Calculations on the (21-34) twin boundary in hcp Hf with RPBE (remark: the same calculation in r2SCAN missed its lab check) yield a grain boundary energy of 0.890 J/m².